Calculated properties

When Mg2Sc2Zr (#139) is calculated with LDA (remark: doubtful: it includes the strain energy of another functional's geometry), the enthalpy of formation is -0.03 eV per atom.

We ran PBEsol on HfTaAl4 (#216) and found that its R at 589 nm is 55.41 %, its 193 nm refractive index is 1.439 and its extinction coefficient at 193 nm is 2.723.

We ran PBEsol on the (010) Ba2ZnAl2 surface (#71) (13.7 Å thick film) and found that its E_surf is 0.71 J m-2.

We ran HSE06 on platinum digermanide (PtGe2) (#58) and found that its computed bandgap energy is 0.00 eV. Experimentally, it has a band gap of 0 eV (metallic, no gap).

We ran r2SCAN on a (001) thin film of HfZr2Rh3 (ca. 15 Å thick, in the ordered crystal's own setting) and found that its WF is 3.91 eV.

We ran r²SCAN+rVV10 on La2NiAu2 (C2/m) and found that its density of states within about 0.2 eV of the Fermi energy is 0.567 states/eV per atom.

When Sc4CP2 (Pbam) is calculated with r2SCAN, the density of states within about 0.4 eV of the Fermi energy is 0.619 states/eV per atom.

We ran r2SCAN on the (10-10) Mg3RhAl3Si2 surface (#189) (11.6 Å thick film) and found that its E_surf is 1.00 J m-2.

We ran LDA on NiCuAl (#63) (remark: doubtful: it includes the strain energy of another functional's geometry) and found that its enthalpy of formation is -0.43 eV per atom.

When the (11-20) RuCoCu2Al6 surface (#156) (6.1 Å thick film) is calculated with PBEsol, the density of states within about 0.2 eV of the Fermi energy is 0.551 states/eV per atom.

We ran rev-vdW-DF2 on a neutral vacancy on the indium sublattice (VIn) in Sr3RhIn3Sn2 (#157) (27 atoms per supercell) (remark: doubtful: the average over energy may be far from the value at the Fermi level itself, and can even change the other way) and found that its density of states within about 0.4 eV of the Fermi energy is 0.571 states/eV per atom.

When CuMnNiGeO6 (R3) is calculated with optPBE-vdW (remark: not the ground state), the density of states within about 0.4 eV of the Fermi energy is 0.537 states/eV per atom, the spin polarization around the Fermi energy is 19.00 % and the maximum atom-resolved spin moment is 2.613 μ_B.

When ordered Y3In0.75Al0.25 (#123) is calculated with r2SCAN, the a is 4.841 Å and the lattice constant c is 19.39 Å.

We ran r2SCAN on the (110) NbPdGa surface (#107) (12.3 Å thick film) and found that its mean nearest-neighbour distance is 2.624 Å, its film thickness measured between the outermost atomic centers is 10.74 Å and its shortest interatomic distance is 2.476 Å.

When the (010) La2InGe surface (#38) (6.9 Å thick film) is calculated with r²SCAN+D3(BJ)-ATM (remark: doubtful: the cell's symmetry or starting geometry may have kept it from a lower structure), the density of states within about 0.2 eV of the Fermi energy is 1.385 states/eV per atom.

We ran HSE06 on AuAlSe2 (#12) and found that its a is 6.515 Å, its unit-cell edge length b is 3.762 Å, its lattice constant c is 7.814 Å, its density ρ is 6.896 g/cc, its mean nearest-neighbour distance is 2.450 Å and its average nearest-neighbor distance around Se (CN = 4) is 2.516 Å.